## baddeleyite (zirconia), oxygen–zirconium divacancy (V_O–V_Zr), charge -3, spin 1/2, on the O site with 3 Zr at a mean 2.09 Å, about C1 symmetry, nucleus: Zr with 6 O at 2.04 to 2.26 Å, with the most spin
HSE results
remark: not checked against measurements
⁹¹Zr quadrupole coupling constant C_Q: -48.7 MHz
nuclear quadrupole coupling asymmetry η: 0.58

## Si(100)-2×1:H, with a single H on every dimer atom, reaction MoOF4 → MoOF4* (in which the surface's Si-H bond parts), 1.18 nm² slab cell, gas phase at 10 Pa
transition-state theory on optB88-vdW//r2SCAN+rVV10 results
remark: r2SCAN+rVV10 missed its lab check on sticking probabilities; a higher saddle may lie on the way; a spin crossing wasn't calculated; an electron probably moves on adsorption; its electronic state is in doubt; other bonds change too; the path was followed in a higher electronic state; with estimated vibrations
common logarithm of the net per-site reaction rate in s⁻¹ at 150 °C, competition from other reactions ignored: -8.7
common logarithm of the net per-site reaction rate in s⁻¹ at 250 °C, competition from other reactions ignored: -7.0
common logarithm of the net per-site reaction rate in s⁻¹ at 350 °C, competition from other reactions ignored: -6.4
common logarithm of the net per-site reaction rate in s⁻¹ at 450 °C, competition from other reactions ignored: -7.1

## diamond (carbon), aluminum-oxygen pair (Al_C–O_C), most stable configuration of each charge state
HSE results
lowest principal value of the force dipole tensor at defect charge q = 0 (positive when it dilates the crystal): 20.4 eV
intermediate principal elastic dipole component, charge 0 (sign convention: positive = expansive): 29.6 eV
largest eigenvalue of the defect force-dipole tensor at charge 0 (positive when the defect expands the lattice): 51.8 eV

## amorphous In-Ga-Zn oxide (In:Ga:Zn = 4:1:1), O atom (neighbours Ga at 1.90 Å (which has 4 O), In at 2.15 Å (5 O), In at 2.26 Å (5 O), In at 2.30 Å (6 O); 3.95 Å from the defect) at an O vacancy holding one H (charge +1; as H on metal; the missing O was bonded to 2 In, 1 Ga and 1 Zn; nearest metals In at 2.1 Å, Ga at 2.1 Å, In at 2.2 Å, Zn at 2.4 Å and Zn at 3.4 Å)
HSE06 ΔSCF on r2SCAN geometries results
remark: not checked against measurements; a learned potential made the glass; without the cell's charged background, about 0.2 eV higher per unit of positive charge
E_B(O 1s) − ⟨E_B(O 1s, defect-free film)⟩: 0.72 eV

## layered hexagonal GaN alloyed with Gd (25% of the cation sublattice), flat layers imposed, σ = 0, single SQS configuration, Ga36Gd12N48
LDA results
remark: not checked against measurements
unit-cell parameter a: 3.461 Å
unit-cell dimension along the c axis: 4.761 Å

## reaction RhO(EtCp)* → RhO* + (EtCp)* on Rh(111)
r2SCAN+rVV10//rev-vdW-DF2 results
remark: the same calculation in rev-vdW-DF2 missed its lab check; DFT didn't follow the whole path; the slab's lower magnetic state isn't used
activation energy from the adsorbed reactant: 0.78 eV

## model SiOCH: methylated a-SiO2, 2.8 Si-CH3 nm⁻², 1.4 OH nm⁻², reaction acetone → C3H6O(CH3)* (in which the surface's Si-C bond parts, with what it took from the surface in brackets), 1.45 nm² slab cell, gas phase at 10 Pa
transition-state theory on ωB97M-V//r2SCAN+rVV10 results
remark: r2SCAN+rVV10 missed its lab check on sticking probabilities; one patch of a glass that a learned potential made; the slab may have a lower form; with estimated vibrations
common logarithm of the net per-site reaction rate in s⁻¹ at 150 °C, competition from other reactions ignored: -29.0
common logarithm of the net per-site reaction rate in s⁻¹ at 250 °C, competition from other reactions ignored: -23.6
common logarithm of the net per-site reaction rate in s⁻¹ at 350 °C, competition from other reactions ignored: -19.9
common logarithm of the net per-site reaction rate in s⁻¹ at 450 °C, competition from other reactions ignored: -17.2

## HfO2 in the tetragonal P42/nmc structure with Mg replacing 6.25% of the cations, charge-balanced by vacancies on 3.12% of the O sites, σ = 0, single SQS configuration, Hf30Mg2O62
LDA results
remark: the same calculation in r2SCAN+rVV10 missed its lab check; the tetragonal cell is distorted, and is tetragonal only on average
mean strain-clamped static permittivity, electronic plus ionic: 30.0
lowest eigenvalue of the clamped static dielectric tensor: 20.4
intermediate principal component of the static permittivity tensor (clamped): 30.5
maximum principal static dielectric constant, strain-clamped: 39.0